crystal & system & functional & remark & ⁷¹Ga quadrupolar coupling constant C_Q [MHz] \\
\hline
a-InGaZnO4 at a low density of 5.24 g/cm³ & Ga atom (bonded to 4 O; 2.75 Å from the defect) at interstitial H (charge -1; as H on metal; nearest metals Zn at 1.8 Å, In at 1.9 Å, Zn at 2.7 Å, Ga at 2.7 Å and In at 2.8 Å) & LAK on r²SCAN geometries & such values missed their lab check; a learned potential made the glass; usually not the lowest form at this charge; includes a lasting rearrangement of the glass & 19.1 \\